crystal, functional, remark, d_min(adatom–Mo) at the saddle point of the lowest-energy hopping path [Å], vertical distance above the clean surface's outermost atom at the saddle of the minimum-barrier hop [Å], q_Bader at the saddle point of the easiest hop [e], "abs(μ_spin) on the adatom (Hirshfeld, easiest-hop saddle) [Bohr magnetons]"
a single Co adatom on Mo(110) with Al in a quarter of its top layer, r2SCAN+rVV10, functionals disagree on its spin; the added element's arrangement is assumed, 2.32, 1.73, -0.49, 2.04